cubic sodium tungsten bronze (NaO<sub>3</sub>W), (210) surface plane / r2SCAN meta-GGA / γ<sub>surf</sub> 1.43 J/m2
strontium zinc oxide (SrZnO<sub>2</sub>) [#122], (103) surface plane / r2SCAN meta-GGA / γ<sub>surf</sub> 0.92 J/m2
LiBaAl3N4 [P42/m], (110) surface / r2SCAN+rVV10 / γ<sub>surf</sub> 1.27 J/m2
Al<sub>2</sub>AuLu(221) surface [#123] / DFT (PBEsol) / γ<sub>surf</sub> 1.27 J/m2
CuPt<sub>6</sub>Te(110) surface [#225] / r2SCAN+rVV10 / γ<sub>surf</sub> 1.37 J/m2
Cl<sub>24</sub>Li<sub>6</sub>NaPb<sub>8</sub>(100) surface [#5] / r2SCAN meta-GGA / γ<sub>surf</sub> 0.07 J/m2
MgNiIr5CdB2 [P2/m], (100) surface, no spin / r2SCAN meta-GGA / γ<sub>surf</sub> 2.00 J/m2
AlCoGa<sub>2</sub>(010) surface [#63] / r2SCAN meta-GGA / γ<sub>surf</sub> 1.28 J/m2
AlSiZr(111) surface [#63] / r2SCAN meta-GGA / γ<sub>surf</sub> 1.44 J/m2
Pt17Ge9 [Amm2], (120) surface / r2SCAN meta-GGA / γ<sub>surf</sub> 1.29 J/m2
Mg2MnN2 [Ibam], (010) surface / r2SCAN+rVV10 / γ<sub>surf</sub> 1.81 J/m2
BC<sub>18</sub>F<sub>15</sub>O<sub>2</sub>(110) surface [#2] / r2SCAN+rVV10 / γ<sub>surf</sub> 0.10 J/m2